Simulation summary

- Cu6InO8 (space group Fm-3m): r²SCAN+U (remark: the magnetic order is undecided) net moment 0.07 μB/atom